CAM-B3LYP run on SrAl4O7 (C2/c), As substituting for O (site 1 of 4), 1 in 28 (remark: doubtful) finished: calculated largest spacing between adjacent energy levels near the Fermi level = 4.837 eV; vs measured: SrAl4O7 (C2/c): optical gap = 5.11 eV (powder, doped with 15% Dy3+, combustion synthesis, UV absorption)
DFT-r2SCAN run on NaFeGe₂O₆(001) (C2/c, no. 15), thickness t = 5.3 Å (remark: not the ground state) finished: IP = 6.7 eV